Computed values

Hf5BN3 (P3m1, no. 156)
functional: DFT-r2SCAN
crystal density: 12.97 g cm⁻³
energy relative to the most stable decomposition products: 117 meV per atom
cohesive energy (E_coh): 7.22 eV atom⁻¹
DOS at the Fermi level: 0.40 per eV per atom

Ag2AuF (R3m)
functional: DFT-r2SCAN
crystal density: 11.30 g cm⁻³
DOS at the Fermi level: 0.163 per eV per atom

Cs2MgBr4 (Pnma, no. 62)
functional: r2SCAN+rVV10
crystal density: 3.79 g cm⁻³
energy relative to the most stable decomposition products: 25 meV per atom
cohesive energy (E_coh): 3.25 eV atom⁻¹

Li2Ni3FeSc2O8 (C2, no. 5)
functional: r2SCAN+U
crystal density: 5.06 g cm⁻³
energy relative to the most stable decomposition products: 27 meV per atom

HfPb (P4/nmm, no. 129)
functional: DFT-PBEsol
crystal density: 12.63 g cm⁻³
energy relative to the most stable decomposition products: 122 meV per atom
DOS at the Fermi level: 0.70 per eV per atom

CsHfReN4 (Pna21, no. 33)
functional: r2SCAN+rVV10
crystal density: 6.21 g cm⁻³
energy relative to the most stable decomposition products: 75 meV per atom
cohesive energy (E_coh): 5.77 eV atom⁻¹

MgPd (P4/mmm)
functional: DFT-r2SCAN
crystal density: 6.93 g cm⁻³
cohesive energy (E_coh): 3.63 eV atom⁻¹
DOS at the Fermi level: 0.34 per eV per atom

ScTa2C3 (Immm)
functional: DFT-r2SCAN
crystal density: 10.77 g cm⁻³
energy relative to the most stable decomposition products: -6 meV per atom
cohesive energy (E_coh): 7.96 eV atom⁻¹
DOS at the Fermi level: 0.23 per eV per atom

CuNiVO4 (P-1)
functional: r2SCAN+U
crystal density: 3.99 g cm⁻³
energy relative to the most stable decomposition products: 42 meV per atom

IrPt3Si2 (Pmn21, no. 31)
functional: DFT-r2SCAN
crystal density: 15.25 g cm⁻³
energy relative to the most stable decomposition products: -34 meV per atom
cohesive energy (E_coh): 6.37 eV atom⁻¹
DOS at the Fermi level: 0.16 per eV per atom

PdTiF8 (C2, no. 5)
functional: r2SCAN+rVV10
crystal density: 4.21 g cm⁻³
energy relative to the most stable decomposition products: 10 meV per atom
cohesive energy (E_coh): 4.16 eV atom⁻¹

NaY11Zr3TcO24 (P1, no. 1)
functional: DFT-r2SCAN
crystal density: 5.15 g cm⁻³
energy relative to the most stable decomposition products: 80 meV per atom
cohesive energy (E_coh): 7.02 eV atom⁻¹

Mg4CdZnTe2Se4 (P21, no. 4)
functional: r2SCAN+rVV10
crystal density: 4.21 g cm⁻³
energy relative to the most stable decomposition products: 45 meV per atom
cohesive energy (E_coh): 3.29 eV atom⁻¹

RuGaAl (I4mm, no. 107)
functional: DFT-r2SCAN
crystal density: 7.95 g cm⁻³
energy relative to the most stable decomposition products: 31 meV per atom
cohesive energy (E_coh): 4.82 eV atom⁻¹
DOS at the Fermi level: 0.06 per eV per atom

PrPt (Pnma, no. 62)
functional: DFT-r2SCAN
crystal density: 11.33 g cm⁻³
energy relative to the most stable decomposition products: -92 meV per atom
DOS at the Fermi level: 0.54 per eV per atom

CdZnSi2As4 (I-4)
functional: DFT-r2SCAN
crystal density: 4.88 g cm⁻³
energy relative to the most stable decomposition products: 12 meV per atom
cohesive energy (E_coh): 3.15 eV atom⁻¹

Nb2Ni3Si (P63/mmc)
functional: DFT-r2SCAN
crystal density: 8.35 g cm⁻³
energy relative to the most stable decomposition products: 9 meV per atom
cohesive energy (E_coh): 5.75 eV atom⁻¹
DOS at the Fermi level: 0.59 per eV per atom

MgTiPt6 (Fm-3m)
functional: DFT-r2SCAN
crystal density: 17.13 g cm⁻³
energy relative to the most stable decomposition products: 12 meV per atom
cohesive energy (E_coh): 5.87 eV atom⁻¹
DOS at the Fermi level: 0.65 per eV per atom

BiZnCl4 (P4/nnc, no. 126)
functional: DFT-r2SCAN
crystal density: 4.04 g cm⁻³
energy relative to the most stable decomposition products: 10 meV per atom
cohesive energy (E_coh): 2.68 eV atom⁻¹

ScRh2Sb (I4/mmm, no. 139)
functional: DFT-r2SCAN
crystal density: 9.41 g cm⁻³
energy relative to the most stable decomposition products: 25 meV per atom
cohesive energy (E_coh): 5.23 eV atom⁻¹
DOS at the Fermi level: 0.37 per eV per atom

La5Si4 (P41212, no. 92)
functional: DFT-r2SCAN
crystal density: 5.25 g cm⁻³
energy relative to the most stable decomposition products: 6 meV per atom
cohesive energy (E_coh): 5.03 eV atom⁻¹
DOS at the Fermi level: 0.71 per eV per atom
experiment: density = 5.372 g/cm³ (X-ray)

SrCa2SiO5 (I4/mcm)
functional: DFT-PBEsol
crystal density: 4.07 g cm⁻³
energy relative to the most stable decomposition products: 28 meV per atom

cesium dimolybdate (P-1, no. 2)
functional: DFT-r2SCAN
crystal density: 3.91 g cm⁻³
energy relative to the most stable decomposition products: 17 meV per atom
cohesive energy (E_coh): 5.17 eV atom⁻¹

beryllium diphosphide (C2/c, no. 15)
functional: DFT-r2SCAN
crystal density: 2.48 g cm⁻³
energy relative to the most stable decomposition products: -213 meV per atom
cohesive energy (E_coh): 3.93 eV atom⁻¹
experiment: BeP2 (phase not stated): density = 2.49 g/cm³